{"formula": "zinc-blende GaAs", "sg": "F-43m, cubic", "case": "pair made of an As-site vacancy and N substituting for As, N↑ − N↓ equivalent to 0 μB at q = +3 and 1 μB at q = +2", "xc": "DD-r²SCAN", "remark": "one charge is never the lowest (negative U); such barriers missed their lab check, and real ones can be far lower", "classical hole capture barrier at charge +2 from the configuration coordinate diagram [eV]": 0.03, "Marcus hole-capture barrier, q = +2 [eV]": 0.02}
{"formula": "gaseous NbF4(NEtMe)", "case": "name: (ethylmethylamido)tetrafluoroniobium", "xc": "PBE0-D3(BJ)//ωB97X-D3(BJ)", "remark": "not checked against measurements; the ion is at best metastable", "adiabatic ionisation potential (AIP) [eV]": 8.60}
{"formula": "SiMe3Cl adsorbed on β-Si3N4(0001) with 6.0 Si-H and 6.0 NH per nm²", "case": "molecular adsorbate, areal density 0.67 nm⁻²", "xc": "rev-vdW-DF2//r²SCAN+rVV10", "remark": "not checked against measurements", "energy of adsorption, negative when adsorption is favorable [eV]": -0.46}
{"formula": "Ge(110), with one H on each top Ge atom", "case": "etch step Br2(g) → Br (held as an anion, near the surface but with no covalent bond to it) + Br (on the site's own Ge and its neighbour Ge), with the surface's Ge-Ge parted (the first reaction of Br2 near the Ge-Ge back bond of (*Ge)(*GeH)2GeBr), 1.36 nm² cell", "xc": "transition-state theory on HSE06-D3(BJ)//r²SCAN+rVV10", "remark": "r2SCAN+rVV10 missed its lab check on barriers; a lower path may exist; another bond may react more easily", "log10(rate/s⁻¹) per free site, from the gas at 1 Torr and 25 °C": -7.2, "log10(rate/s⁻¹) per free site, from the gas at 1 Torr and 250 °C": -3.2, "log10(rate/s⁻¹) per free site, from the gas at 1 Torr and 600 °C": -1.0, "common logarithm of the elementary-step rate constant in s⁻¹ at 25 °C, referenced to the adsorbed state": -3.0, "common logarithm of the elementary-step rate constant in s⁻¹ at 250 °C, referenced to the adsorbed state": 3.6, "common logarithm of the elementary-step rate constant in s⁻¹ at 600 °C, referenced to the adsorbed state": 7.1}
{"formula": "gas-phase ligand exchange between TiF4 and SnCl4 to form TiClF3 and SnCl3F", "xc": "ωB97M-V//ωB97X-D3(BJ)", "remark": "not checked against measurements", "ΔH of reaction at 298 K [kJ/mol]": 60.3, "ΔG_r at 1 bar and 100 °C [kJ/mol]": 51.0, "ΔG_r at 1 bar and 200 °C [kJ/mol]": 48.3, "ΔG_r at 1 bar and 300 °C [kJ/mol]": 45.7, "ΔG_r at 1 bar and 400 °C [kJ/mol]": 43.0}
{"formula": "AlN(10-10), with one NH2 on each top Al and one H on each top N", "case": "band of the N-H stretch of weakly hydrogen-bonded NH bonded to Al and Hf (one mode per cell) at the reacting site after the step N-H* + Hf(NMe2)4 → N-Hf(NMe2)3* + HNMe2, 0.9 nm² cell", "xc": "DFT (PBEsol)", "remark": "not checked against measurements; the product may have lower forms; rough, from few k-points", "IR intensity per cell summed over both in-plane directions [km/mol]": 6.6}
{"formula": "unsupported (101) nanosheet comprising 8 cationic layers of orthorhombic Pca21-Hf0.5Zr0.5O2", "case": "P along c, Hf/Zr alternating planes, ε_biax = +1.5%, +P face covered by 1 OH⁻ and −P face by 1 H⁺ per 38 Å² cell", "xc": "r²SCAN+rVV10", "remark": "not checked against measurements; the bare film is only metastable; sensitive to the arrangement of H", "ΔIP vs. bare film (bulk VBM reference, mean of both surfaces) [eV]": 0.15}
{"formula": "a-In2O3 containing one V_O", "case": "E_F at the CBM, referenced to ½O2", "xc": "DD-PBE0", "remark": "a learned potential made the glass; not checked against measurements", "std. dev. over samples of E_f at the most stable site, charge +2 [eV]": 0.20}
{"formula": "HCHO* → HCO* + H* on Ru(0001) with 1.9 chd per nm²", "case": "1.59 nm² cell, chd: 1,3-cyclohexadiene", "xc": "rev-vdW-DF2", "remark": "not checked against measurements; an adsorbed state may be short-lived", "energy change of the surface reaction, each species adsorbed on its own [eV]": -0.35}
{"formula": "interfacial diffusion of B along the Ti-terminated Rh(111)–TiN(111) coincidence boundary", "case": "periodic interface cell with 16:13 surface cells, 13.9° between the lattices, TiN strain -0.4% × -0.4%", "xc": "DFT (r2SCAN)", "remark": "this method missed its lab check; an idealized interface", "ΔE_sub of B relative to the most stable B state there [eV]": 1.08, "excess energy of B on an interstitial site over the most favorable B configuration there [eV]": 0.00}
{"formula": "O diffusion along the coincidence interface of Cu(111) with Si-terminated 3C-SiC(111)", "case": "periodic interface cell with 13:9 surface cells, 13.9° between the lattices, SiC strain -1.4% × -1.4%", "xc": "DFT (PBEsol)", "remark": "the same calculation in r2SCAN missed its lab check; an idealized interface", "solute segregation energy from the preferred site in bulk copper (negative for binding) [eV]": -2.43}
{"formula": "rutile SnO2", "sg": "P4_2/mnm, tetragonal", "case": "Mo substituting for Sn, charge 0, spin 1, about C2h symmetry, nucleus: Sn with 6 O at 2.06 to 2.09 Å, 3.72 Å from the atom with the most spin, mean of 4 alike", "xc": "DD-PBE0 on HSE06 geometries", "remark": "the isotropic part lacks core polarization", "isotropic component of the tin-119 hyperfine tensor [MHz]": -102, "axial component b of the tin-119 hyperfine tensor (A∥ = A_iso + 2b) [MHz]": -3.53}
{"formula": "F-43m BP containing 6.7×10²⁰ cm⁻³ of Cd_B defects (1.56% of B sites)", "case": "periodic charge-neutral doping, pristine r2SCAN lattice constants, SOC not included", "xc": "TASK on r²SCAN geometries", "remark": "not checked against measurements; its carriers are neither clearly free nor bound; the valence band edge is ill-defined", "calculated average in-gap impurity band energy relative to the VBM [eV]": 0.12, "calculated lower edge of the in-gap impurity band relative to the VBM [eV]": -0.10, "calculated energy above the VBM of the top of the impurity band in the bandgap [eV]": 0.38, "electron occupancy of the impurity band in the bandgap [%]": 76, "percentage cadmium character of the dopant-induced band in the gap [%]": 13, "percentage of the dopant-induced band in the gap residing on the atoms next to cadmium [%]": 27}
{"formula": "Ta2O5 with an amorphous structure", "case": "one Kr atom, at one cell's bottleneck, in a ring of 6 Ta and 6 O atoms, centred 1.66 Å from the nearest atom of the undisturbed glass, closest contact Kr to O 2.50 Å", "xc": "PBE0-D3(BJ) on r²SCAN+rVV10 geometries", "remark": "not checked against measurements; a learned potential made the glass; bonds of the glass change; one of the path's saddles is unconfirmed, so the barrier may be too low", "E_TS − E_gas for permeation (TS: highest point of the easiest path through the glass, gas: free-gas reference state) [eV]": 4.45, "diffusion energy barrier ΔE_diff (top of the easiest pathway through the glass, with the lowest-energy site as zero) [eV]": 3.34}
{"formula": "Al3Hf", "sg": "I4/mmm, tetragonal", "case": "freestanding 3.05-nm-thick (112)-oriented thin film, D022 structure, 13 atomic planes, 300 K, transport direction [11-1]", "xc": "DFT (r2SCAN)", "remark": "not checked against measurements", "G_ball/W [G₀/nm]": 13.0, "conductance per unit cross-section in the ballistic limit [×10¹⁵ S/m²]": 0.331, "ballistic conductance per unit area relative to bulk": 0.682, "σ/σ_bulk (same constant τ)": 0.463}
{"formula": "rutile GeO2", "sg": "P4_2/mnm, tetragonal", "case": "pair made of Ga substituting for Ge and F substituting for O, minimum-energy configuration at every charge state", "xc": "hybrid DFT (HSE06)", "remark": "not checked against measurements", "V_rel (q = 0) [Å^3]": 3.8, "formation energy sensitivity to equibiaxial tensile strain in the (001) plane for the defect with charge 0, ∂E_form/∂ε [meV/%]": -72, "strain derivative of the defect formation energy under uniaxial tension along [100], charge state 0 [meV/%]": -20}
{"formula": "Si(001)–Si2N2O interface", "case": "added F atom (bonded to 1 Si at 1.57 Å; 3.0 Å into the amorphous Si2N2O from the interface) at a Si dangling bond (backed by two N and one O) with added F (charge 0; 3.2 Å into the amorphous Si2N2O from the interface) in a stack", "xc": "HSE06 ΔSCF", "remark": "atoms' shifts narrowly missed their lab check; one small model of the interface", "Si-VBM-referenced F 1s binding energy E_b with single-line calibration to experiment [eV]": 685.83}
{"formula": "lone Pd atom on unsupported monolayer 1H-MoS2 with one S vacancy on the upper face, under 6% in-plane biaxial tension", "xc": "HSE06+rVV10 on r²SCAN+rVV10 geometries", "remark": "the same calculation in r2SCAN+rVV10 missed its lab check", "E_ads at the most favorable site, referenced to the isolated atom, positive for binding [eV]": 3.94, "relative energy of the permeation transition state (reference: isolated atom) [eV]": -2.83, "energy of the most strongly bound site measured from the adatom state on the pristine sheet [eV]": -1.45, "transition-state energy of through-layer migration, adatom on the pristine layer as reference [eV]": -0.34}
{"formula": "W", "sg": "Im-3m, cubic", "case": "[-111]-oriented step edge on the (211) face, W atom coordinated by 8 atoms within 3.28 Å, non-reconstructed (312) vicinal with single-height steps separating terraces of width 6.7 Å", "xc": "DFT (PBEsol)", "outward displacement from the bulk position normal to the vicinal surface [Å]": -0.18, "average bond length change relative to bulk [%]": -2.6, "ε_d − E_F (occupied states only) [eV]": -2.21}
{"formula": "amorphous HfO2/amorphous Al2O3 heterostructure", "case": "Hf atom (bonded to 1 H at 1.99 Å and 6 O at 2.09 to 2.20 Å; bonded to the added H; 1.4 Å into the amorphous HfO2 from the interface) at an O vacancy with added H (charge -1; 0.3 Å into the amorphous HfO2 from the interface) in a stack", "xc": "HSE06 ΔSCF", "remark": "atoms' shifts narrowly missed their lab check; one small model of the interface; includes a wider rearrangement of the stack; the frozen core made Hf's shifts 21% too large in test molecules", "defect-induced shift in the Hf 4f binding energy of the same atom [eV]": -0.40}
{"formula": "adsorbed CH2OH on Mo(321) with preadsorbed F at 10.8 atoms/nm²", "case": "A = 1.11 nm²", "xc": "optB88-vdW//rev-vdW-DF2", "remark": "the same calculation in rev-vdW-DF2 missed its lab check on clean surfaces", "formation energy relative to CH4(g), H2O(g) and H2(g) [eV]": 1.35, "ΔE_ads relative to the clean surface (positive = weaker adsorption) [eV]": 1.06}
{"formula": "Si0.5Ge0.5(100), with OH on each dimer's Si and H on its Ge, on alternate sides of the row", "case": "etch step (*Ge)2(*GeH)Si(OH) + HF(g) → (*Ge)(*GeH)SiF(OH) + *GeH (HF breaking the Si-Ge back bond), at the Si that starts bonded to O at 1.66, Ge at 2.38, Ge at 2.39 and Ge at 2.46 Å, whose 2.38 Å bond breaks, 1.22 nm² cell", "xc": "transition-state theory on rev-vdW-DF2//r²SCAN+rVV10", "remark": "r2SCAN+rVV10 missed its lab check on barriers; one random arrangement of the alloy", "log10(r/s⁻¹) for barrier crossing per vacant site from the gas at 1 Torr and 250 °C": -6.1, "log10(r/s⁻¹) for barrier crossing per vacant site from the gas at 1 Torr and 600 °C": -2.5, "decadic logarithm of the barrier-crossing rate constant in s⁻¹ from the adsorbed state at 25 °C": -12.6, "decadic logarithm of the barrier-crossing rate constant in s⁻¹ from the adsorbed state at 250 °C": -1.6, "decadic logarithm of the barrier-crossing rate constant in s⁻¹ from the adsorbed state at 600 °C": 4.2}
{"formula": "Ge4Se3S", "sg": "P-1", "case": "interstitial P, an ordered alloy", "xc": "r²SCAN+rVV10 with HSE06 band edges", "remark": "a lower state may be missing", "zero-phonon line (ZPL) for electron capture at q = +2 [eV]": 1.27, "Franck–Condon relaxation energy on electron trapping by the +2 charge state [eV]": 0.26, "mean energy of the phonons coupled to electron capture by a center of charge +2 [meV]": 21, "Huang–Rhys factor (lower bound) for electron capture in the +2 charge state": 12.0, "classical energy barrier to non-radiative electron capture by the defect in charge state +2 [eV]": 1.01, "emission bandwidth at 300 K for electron capture by a center of charge +2 [eV]": 0.28}
{"formula": "a-InZnO (In:Zn = 1:2)", "case": "O atom (bonded to 2 In and 2 Zn; 3.08 Å from the defect) at an O vacancy with one H 2.9 Å away (charge -1; as H on metal; the missing O was bonded to 4 Zn; the metals nearest to the vacant site are Zn at 1.5 Å, Zn at 1.6 Å, Zn at 1.8 Å, Zn at 2.3 Å and Zn at 3.2 Å)", "xc": "LAK on r²SCAN geometries", "remark": "such values missed their lab check; a learned potential made the glass; it may ionize in a larger cell; metals trap two of the electrons, and in HSE06 such forms are almost never as stable as charge +1; the sign means little, as η is near 1", "NQCC C_Q for ¹⁷O [MHz]": 2.00}
{"formula": "wurtzite GaN", "sg": "P63mc", "case": "Cd on Ga's site next to Cd on Ga's site, charge -1, spin 1/2, about Cs symmetry, nucleus: Cd with 4 N at 2.15 to 2.19 Å, part of the defect, 2.19 Å from the atom with the most spin, the higher in isotropic coupling's size of 2 such", "xc": "hybrid DFT (HSE06)", "Voronoi atomic spin population ρ [electrons]": 0.030, "atomic s spin population ρ_s (PAW sphere) [electrons]": -0.010, "p-orbital spin population in the atom's PAW sphere [electrons]": 0.013, "integrated d spin density inside the atomic PAW sphere [electrons]": 0.032, "f-projected spin magnetization within the atom's PAW sphere [electrons]": 0.003}
{"formula": "hydrogen-terminated Si(110) surface with one H atom bonded to each topmost Si", "case": "reaction Si-H* + Si2Cl6 → Si-Si(SiCl3)Cl2* + HCl (ligand exchange on a hydrogen-ended surface; SiCl3 = trichlorosilyl), simulation cell of area 1.25 nm²", "xc": "r²SCAN+rVV10", "remark": "its k-points omit Γ, so the gap may be too wide", "slab ε_LUMO referenced to the vacuum level (after the step, any evolved gas removed) [eV]": -3.73}
{"formula": "rock-salt MgO", "case": "Co substituting for Mg, N↑ − N↓ equivalent to 1 μB at q = +2 and 0 μB at q = +1", "xc": "DFT (r2SCAN)", "remark": "the spin is unsure; a lower electronic state was found; such values missed their lab check", "emission bandwidth at 0 K for electron capture by a center of charge +2 [eV]": 0.63}
{"formula": "amorphous Ga-Zn oxide (Ga:Zn = 5:1)", "case": "O atom (bonded to 3 Ga; 3.52 Å from the defect) at an O vacancy holding one H (charge -1; as H on metal; the missing O was bonded to 2 Ga and 2 Zn; nearest metals Zn at 1.6 Å, Ga at 1.8 Å, Ga at 2.1 Å, Zn at 2.2 Å and Ga at 3.2 Å)", "xc": "LAK on r²SCAN geometries", "remark": "such values missed their lab check; a learned potential made the glass; metals trap two of the electrons", "NQCC C_Q for ¹⁷O [MHz]": 5.29}
{"formula": "gas-phase ligand exchange between GeH4 and BCl3 to form GeH3Cl and BHCl2", "xc": "transition-state theory with Eckart tunneling on ωB97M-V//ωB97X-D3(BJ)", "remark": "not checked against measurements", "log10 of the bimolecular rate constant in cm³/(molecule·s) at 100 °C (high-pressure limit)": -28.1, "log10 of the bimolecular rate constant in cm³/(molecule·s) at 200 °C (high-pressure limit)": -24.8, "log10 of the bimolecular rate constant in cm³/(molecule·s) at 300 °C (high-pressure limit)": -22.7, "log10 of the bimolecular rate constant in cm³/(molecule·s) at 400 °C (high-pressure limit)": -21.1}
{"formula": "interstitial oxygen in amorphous gallium zinc oxide (Ga:Zn = 2:1)", "case": "mean value over the sites", "xc": "DFT (r2SCAN)", "remark": "a learned potential made the glass; not checked against measurements; a lower hop is often missed", "lowest single-hop barrier (charge -2, the spare oxide ion moves on) [eV]": 0.95}
{"formula": "GaAl7N8", "sg": "Cm, monoclinic", "case": "Ir substituting for Ga, alloy with ordered site occupancies", "xc": "hybrid DFT (HSE06)", "d_NN(Ir–N) at q = +2 [Å]": 1.91, "displacement of Ir from the lattice site in charge state +2 [Å]": 0.17, "d_NN(Ir–N) at q = +1 [Å]": 1.97, "displacement of Ir from the lattice site in charge state +1 [Å]": 0.20, "d_NN(Ir–N) at q = 0 [Å]": 2.05, "displacement of Ir from the lattice site in charge state 0 [Å]": 0.12}
{"formula": "amorphous Ga-Zn oxide (Ga:Zn = 1:2)", "case": "O atom (bonded to 1 Ga and 3 Zn; 3.59 Å from the defect) at interstitial H (charge +1; as a hydroxyl; nearest metals Zn at 2.5 Å, Ga at 2.5 Å, Zn at 2.6 Å, Zn at 2.9 Å and Zn at 3.1 Å)", "xc": "LAK on r²SCAN geometries", "remark": "such values missed their lab check; a learned potential made the glass; the sign means little, as η is near 1", "NQCC C_Q for ¹⁷O [MHz]": 2.74}